OH/H-terminated Si(100)-(2×1) (one of each per dimer, all OH on the same side of the dimer row), reaction Si-H* + MoCl5 → Si-MoCl4* + HCl, simulation cell cross-section 1.18 nm²; optB88-vdW//r2SCAN+rVV10 (remark: r2SCAN+rVV10 missed its lab check on barriers; a lower path may exist; a lower, reacted state exists; includes a surface proton's move); activation energy from the adsorbed state: 1.51 eV
methylated amorphous SiO2 (a model of SiOCH), with 2.8 Si-CH3 and 1.4 OH per nm², carrying the product of Mo(CO)6 → Mo(CO)5* + CO, reaction Mo(CO)5* + H2 → Mo(CO)5(H2) (which leaves the surface), simulation cell cross-section 1.45 nm²; HSE06-D3(BJ)//r2SCAN+rVV10 (remark: not checked against measurements; one patch of a glass that a learned potential made; the slab may have a lower form); activation energy from the adsorbed state: 0.47 eV; transition-state energy relative to the separated reactants: 0.35 eV; reaction energy before product desorption, relative to the separated reactants: -0.06 eV; ΔE, separated reactants → separated products: 0.52 eV; reaction energy for desorption of the gaseous product: 0.59 eV
amorphous MoO3 with 4.1 OH per nm² (a model of molybdenum's native oxide), carrying the product of Ru(chd)(CO)3 → Ru(chd)(CO)2* + CO, reaction Ru(chd)(CO)2* + H2 → RuH(CO)2(chd·H)*, simulation cell cross-section 1.46 nm²; optB88-vdW//r2SCAN+rVV10 (remark: not checked against measurements; its electronic state is in doubt; one patch of a glass that a learned potential made; the precursor's own reaction is doubtful); activation energy from the adsorbed state: 0.72 eV; transition-state energy relative to the separated reactants: 0.64 eV
a-Al2O3 slab with 7.2 surface OH per nm², reaction O-H* + ZnEt2 → O-ZnEt* + C2H6 (ZnEt2 = diethylzinc) at a full inhibitor layer of aniline (bound by aniline + OH* → C6H6N* + H2O; 4.5 per nm²), less one molecule per cell,, simulation cell cross-section 1.11 nm²; rev-vdW-DF2//r2SCAN+rVV10 (remark: not checked against measurements; crowded by its periodic images; one patch of a glass that a learned potential made; the slab has a lower form); activation energy from the adsorbed state: 1.01 eV
a-HfO2 slab with 6.7 surface OH per nm², reaction MoOCl4 → MoOCl3* + Cl*, simulation cell cross-section 1.19 nm²; ωB97M-V//r2SCAN+rVV10 (remark: r2SCAN+rVV10 missed its lab check on barriers; a lower path may exist; a proton moves first, over the path's highest saddle; includes a rearrangement of the surface; one patch of a glass that a learned potential made; other bonds change too); activation energy from the adsorbed state: 0.40 eV
clean W(110), reaction C2H5S* → C2H5* + S* at a full inhibitor layer of diethyl disulfide (bound by Et2S2 → 2 C2H5S*; 2.7 per nm²), simulation cell cross-section 1.48 nm²; r2SCAN+rVV10 (remark: this method missed its lab check on layers' densities and losses); kinetic barrier: 0.25 eV
clean distorted cubic-phase TaN(100), reaction Ru(EtCp)(NC4H4) → Ru(NC4H4)* + EtCp* (Ru(EtCp)(NC4H4) = (ethylcyclopentadienyl)(pyrrolyl)ruthenium), simulation cell cross-section 1.54 nm²; optB88-vdW//r2SCAN+rVV10 (remark: r2SCAN+rVV10 missed its lab check on barriers; a higher saddle may lie on the way; a structure isn't fully relaxed; crowded by its periodic images; its electronic state is in doubt; the adsorbed molecule has a nearly broken bond; the ideal slab's distortion is peculiar to this cell); activation energy from the adsorbed state: 1.30 eV
O-Mo(NtBu)2(NMe2)* on amorphous TiO2 (4.1 OH nm⁻²) formed from (tBuN)2(NMe2)2Mo and O-H* by HNMe2 elimination, reaction Mo(NtBu)2(NMe2)* + H2 → MoH(NtBu)2* + HNMe2 (with further changes of bonds), simulation cell cross-section 1.46 nm²; r2SCAN+rVV10 (remark: not checked against measurements; one patch of a glass that a learned potential made; other bonds change too; the precursor's own reaction is doubtful); activation energy from the adsorbed state: 0.47 eV; transition-state energy relative to the separated reactants: 0.28 eV; reaction energy before product desorption, relative to the separated reactants: -0.64 eV; ΔE, separated reactants → separated products: 0.47 eV; reaction energy for desorption of the gaseous product: 1.11 eV